First-principles data

According to DFT (PBEsol), Pt on the Co site (PtCo) (6-fold site) in Zr₄Co₇Si₆ in Im3̄m (1 in 14) (remark: doubtful) has an average DOS within approximately ±0.4 eV of the Fermi level of 0.440 states/eV per atom.

As measured, Ga0.75Al0.25N (alloy) has an optical gap of 4.2 eV (film, nanostructure, 10 K, approximate absorption edge, waveguide layer in GaN quantum dot heterostructure, photoluminescence excitation). According to PBE0@PBE, In on the Ga site (InGa) (site 2 of 3) in ordered Ga₀.₇₅Al₀.₂₅N in Pm (1 in 12) has a computed maximum gap around the Fermi energy of 4.119 eV and a computed energy of the lowest unoccupied state relative to the highest occupied state of 4.119 eV.

At the PBE+D3(BJ) level, La substituting for Ba in Ba2SrO3 in P-3m1 (25% La) (remark: doubtful) shows a total spin magnetic moment of the cell of 0.158 Bohr magnetons and a highest spin moment of any atom of 0.019 Bohr magnetons.

According to DFT (PBEsol), the NbWCN(112̄0) surface in P3m1 (5.8 Å film) has a vacuum work function of 4.35 eV.

According to DFT (PBE), GeScBiSe₂Te₂ in Pmm2 has a density of 5.806 g/cm3, an average nearest-neighbor distance of 2.748 Å, a cell length a of 5.820 Å, a length of lattice vector b of 5.920 Å, a unit-cell parameter c of 12.28 Å and an average distance d_avg from Sc to the 6 nearest atoms of 2.890 Å.

At the HSEsol level, ordered Si₀.₁₂₅Ge₀.₈₇₅ in Cmm2 (under -1% of biaxial strain in the (110) plane) shows a computed maximum gap around the Fermi energy of 0.703 eV and a computed energy of the lowest unoccupied state relative to the highest occupied state of 0.703 eV.

According to hybrid DFT (HSE06), an isolated sheet of O1-NiO₂ (2 layers) has a computed VBM–CBM gap of 2.53 eV.

According to DFT (PBE), the TaWGe₂Si₂(100) surface in C2/m (16.4 Å film) has a surface formation energy of 1.71 J m-2.

According to DFT (LDA), P on the C site (PC) in Nb₂GaC MAX phase in P6₃/mmc (1 in 8) (remark: doubtful: it includes the strain energy of another functional's geometry) has a substitutional energy of 1.50 eV.

At the PBE+D3(BJ) level, the rock-salt LuS(110) surface (11.3 Å film) shows a vacuum work function of 3.11 eV.

According to DFT (PBE), ordered Sc₀.₆Al₀.₁In₀.₃N in Amm2 has a volume per atom of 11.8 Å^3/atom.

At the DFT (PBEsol) level, the C49 TiSi₂(001) surface (8.9 Å film) shows an average DOS within approximately ±0.2 eV of the Fermi level of 0.363 states/eV per atom.

At the PBE+D3(BJ) level, an isolated sheet of HfVS₄ in P2/c (1 layer) shows a cleavage energy of 0.49 J m-2.

According to DFT (PBEsol), Co₂Pd in Immm has a computed VBM–CBM gap of 0.00 eV.

According to DFT (PBE), CdBeSeTe in P3m1 has a volume per atom of 26.0 Å^3/atom.

At the DFT (r2SCAN) level, the La₂Ni₂In(101) surface in P4/mbm (5.2 Å film) shows an average DOS within approximately ±0.2 eV of the Fermi level of 0.883 states/eV per atom.